First-principles data

am-InGaZnO4, O atom (of those within 4 Å) whose 1s level changes most at an O vacancy holding one H (charge +1)
functional: r²SCAN
remark: such values missed their lab check; a learned potential made the glass; some sites aren't minima in HSE06; some sites include a lasting rearrangement of the glass
size of the quadrupole coupling C_Q of ¹⁷O (mean over the 7 sites where it's bonded to 2 In, 1 Ga and 1 Zn): 2.70 MHz
mean magnitude of the ¹⁷O quadrupolar coupling constant C_Q over the 3 sites coordinated by 2 In and 2 Zn: 1.89 MHz
mean magnitude of the ¹⁷O quadrupolar coupling constant C_Q over the 4 sites coordinated by 3 In and 1 Zn: 2.38 MHz
mean magnitude of the ¹⁷O quadrupolar coupling constant C_Q over the 5 sites coordinated by 1 In and 2 Ga: 5.77 MHz
size of the quadrupole coupling C_Q of ¹⁷O (mean over the 3 sites where it's bonded to 1 In, 2 Ga and 1 Zn): 2.73 MHz
size of the quadrupole coupling C_Q of ¹⁷O (mean over the 4 sites where it's bonded to 1 In, 1 Ga and 1 Zn): 4.86 MHz

gaseous ZrF2(OH)2, name: difluorodihydroxozirconium
functional: ωB97M-V without VV10//ωB97X-D3(BJ)
remark: not checked against measurements
isotropic static electronic polarizability: 6.75 Å3

beta-Ga2O3, Cu incorporated on the Ga sublattice, charge +1, spin 3/2, on the Ga site with 6 O at a mean 2.00 Å, about Cs symmetry, nucleus: Cu with 6 O at 1.94 to 2.03 Å, part of the defect and with the most spin
functional: DD-PBE0 on HSE06 geometries
remark: transition-metal guests' couplings missed their lab check; the orbital term is left out, and may be large
⁶³Cu anisotropic hyperfine constant b (A∥ = a + 2b): -9.92 MHz

sinoite (Si2N2O), P incorporated on the Si sublattice paired with F incorporated on the O sublattice, charge 0, atom: F with 1 Si at 1.59 Å, part of the defect
functional: PBEsol ΔSCF on r2SCAN geometries
remark: such values missed their lab check, which had only other elements
F 1s XPS chemical shift vs. F on the O site (q = +1): -2.99 eV